Calculated properties

## monolayer HgI2 stacked on monolayer ZrS3
HSE06 with r²SCAN's spin-orbit shift results
calculated band gap of the bottom layer: 2.013 eV
calculated band gap of the top layer: 2.560 eV

## Ni2Ge/AlP(001) Schottky junction
r2SCAN meta-GGA results
interface energy per unit area: 1.04 J/m2

## YPd3(111)/Li3As(0001) stack
r²SCAN+rVV10 results
smallest cross-interface atomic separation: 2.37 Å
dipole potential step across the interface: 2.10 eV

## GaN/amorphous Si0.8Ga0.2O1.9 interface
dielectric-dependent PBE0 results
remark: a learned potential made the glass
calculated insulator band gap: 8.220 eV

## SiGe (Ge content 90.625%)/Al0.6875Ga0.3125As0.9375Sb0.0625 heterostructure, strained to Ge (110)
HSE06+SOC results
band offset VBM(first layer) − VBM(second layer): 0.848 eV
calculated band gap of the first layer: 0.749 eV
calculated band gap of the second layer: 1.757 eV

## In(101) on BaWO4(001) (scheelite structure)
r²SCAN+rVV10 results
separation between the metal and substrate slabs: 2.74 Å

## CoAl2O4(100)/tetragonal BaTiO3(100) stack
r²SCAN+rVV10 results
work of separation: 2.17 J/m2
smallest cross-interface atomic separation: 1.76 Å
dipole potential step across the interface: -0.04 eV

## Cr3Si/GaP(001) Schottky junction
r2SCAN meta-GGA results
interface energy per unit area: 1.30 J/m2

## Co(0001) bonded to BaWO4(001)
r²SCAN+rVV10 with HSE06 band edges results
φBn: 2.01 eV

## ScPt3/Ge(110) Schottky junction
r2SCAN meta-GGA results
interface energy per unit area: 0.11 J/m2

## BaSrTi2O6(100) [perovskite (110)] on top of BP(110)
r²SCAN+rVV10 with HSE06 band edges results
band offset VBM(film) − VBM(substrate): -2.50 eV
band offset CBM(film) − CBM(substrate): -1.14 eV

## CdAs2(100) on top of SrS2(100)
r²SCAN+rVV10 with HSE06 band edges results
band offset VBM(film) − VBM(substrate): 0.20 eV
band offset CBM(film) − CBM(substrate): -1.27 eV

## TiS/β-Ga2O3(010) Schottky junction
r2SCAN meta-GGA results
interface energy per unit area: -0.03 J/m2

## B_Si substitutional defect at the interface of beta-Si3N4 on Si(111), incorporated dose: 1.95x10^14 at/cm2
HSE06 hybrid DFT results
remark: another sort of site lies lower; a nearly equal site gives another shift; an idealized interface; this method failed its lab check
E_seg (from bulk Si): -0.14 eV
E_seg from bulk β-Si3N4: -1.97 eV
ΔE_part = E_bulk(β-Si3N4) − E_bulk(Si): 1.83 eV

## In0.125Al0.5Ga0.375N/Al0.9375Ga0.0625N on GaN(0001)
HSE06+SOC results
band offset CBM(second layer) − CBM(first layer): 1.065 eV
calculated band gap of the first layer: 3.509 eV
calculated band gap of the second layer: 4.930 eV

## P6/mmm FeSn(0001) on F-43m CdTe(111)B
r²SCAN+rVV10 results
remark: this method failed a lab check: work of separation
work of separation: 1.42 J/m2